With HSE06 + transition-state theory with a kT/h prefactor, we obtain for a normal Si-O bond near the interface of HfO2/SiO2 on Si0.75Ge0.25(001) strained to the lattice constant of Si (1.7 Å into the amorphous SiO2 from interface 1, the upper (001) face of Si0.75Ge0.25 against SiO2, total charge 0, reaction: among the atoms of Si-O + H2, a step that breaks Hf-H and H-H and forms O-H and Si-H) (remark: one path at one site in one model; a more direct path may be much lower; not checked against measurements) a log₁₀ of the forward reaction rate (s⁻¹) including zero-point energy at 125 °C of -24.4, a log₁₀ of the forward reaction rate (s⁻¹) including zero-point energy at 400 °C of -8.9, a zero-point-corrected log10 of the reverse reaction rate in s⁻¹ at 125 °C of 2.3 and a zero-point-corrected log10 of the reverse reaction rate in s⁻¹ at 400 °C of 6.9. With HISS + transition-state theory with a kT/h prefactor, we obtain for a Ge dangling bond (backed by two Si and one Ge) near the interface of SiO2 on relaxed Si0.5Ge0.5(001) (0.5 Å into the Si0.5Ge0.5 from interface 2, total charge 0, reaction: Ge-H → bare Ge + H in a nearby bond) (remark: one path at one site in one model; more than one step, with one saddle converged; the same calculation in HSE06 missed its lab check) a log₁₀ of the forward reaction rate (s⁻¹) including zero-point energy at 125 °C of -18.4 and a log₁₀ of the forward reaction rate (s⁻¹) including zero-point energy at 400 °C of -5.4. With r2SCAN+rVV10 + transition-state theory with a kT/h prefactor, we obtain for an O vacancy near the interface of SiO2 on the polar faces of GaN (1.1 Å into the amorphous SiO2 from interface 2, the N face, (000-1), of GaN against SiO2, total charge 0, reaction: Si-Si + H2O → Si-OH + H-Si) (remark: one path at one site in one model; an end point may not be fully relaxed; not checked against measurements) a log₁₀ of the forward reaction rate (s⁻¹) including zero-point energy at 125 °C of -10.1 and a log₁₀ of the forward reaction rate (s⁻¹) including zero-point energy at 400 °C of -0.5. Calculations on regular silicon-oxygen bond near the interface of amorphous La2O3 on amorphous SiO2 (2.7 Å into the amorphous SiO2 from interface 1, total charge 0, reaction: Si-O + NH3 → Si-NH2 + H-O) with HISS + transition-state theory with a kT/h prefactor (remark: one path at one site in one model; not checked against measurements) yield a log₁₀ of the forward reaction rate (s⁻¹) including zero-point energy at 125 °C of -20.6, a log₁₀ of the forward reaction rate (s⁻¹) including zero-point energy at 400 °C of -6.7, a zero-point-corrected log10 of the reverse reaction rate in s⁻¹ at 125 °C of -22.2 and a zero-point-corrected log10 of the reverse reaction rate in s⁻¹ at 400 °C of -7.6.